DFT results

compound, theory, remark, result
cyclo[C(CHCH)CCHCHCHCH]* → cyclo[C(CHCH)CCCHCHCH]* + H* on Mo(321), harmonic transition-state theory on r²SCAN+rVV10//rev-vdW-DF2, the same calculation in rev-vdW-DF2 missed its lab check on barriers, log10 of the rate constant of the forward reaction in s⁻¹ at 200 °C 12.4; log10 of the rate constant of the forward reaction in s⁻¹ at 300 °C 12.6; log10 of the rate constant of the forward reaction in s⁻¹ at 400 °C 12.7; log10 of the backward rate constant in site⁻¹ s⁻¹ at 300 °C and unit coverages 2.6
elementary step CH2C(CH)CH2O* + O* → CH2C(C)CH2O* + OH* on Ru(10-15), harmonic transition-state theory on rev-vdW-DF2, this method missed its lab check on barriers, "common logarithm of the rate constant of the forward reaction in s⁻¹ per site, at 200 °C and unit coverages 1.5; common logarithm of the rate constant of the forward reaction in s⁻¹ per site, at 300 °C and unit coverages 3.5; common logarithm of the rate constant of the forward reaction in s⁻¹ per site, at 400 °C and unit coverages 4.9; log10 of the backward rate constant in site⁻¹ s⁻¹ at 300 °C and unit coverages 0.2"